Computed values

- amorphous 3:2:1 indium-gallium-zinc oxide, O atom (bonded to 2 In, 1 Ga and 1 Zn at 1.91 to 2.32 Å), no defects, quench #6: r²SCAN with semicore states (remark: such values missed their lab check; a learned potential made the glass; the sign means little, as η is near 1) C_Q (e²qQ/h) of ¹⁷O 2.51 MHz